Calculated properties

W8Cr [I4/mmm], dilute Pd solute / DFT (r2SCAN) / heat of solution of Pd: 1.07 eV / heat of solution of Pd at saturation: 1.37 eV / change of volume by one atom of Pd: 3.4 Å³
orthorhombic Hf3CN2 [No. 71], dilute Pd solute / DFT (r2SCAN) / heat of solution of Pd: 2.03 eV / heat of solution of Pd at saturation: 2.51 eV / change of volume by one atom of Pd: 3.5 Å³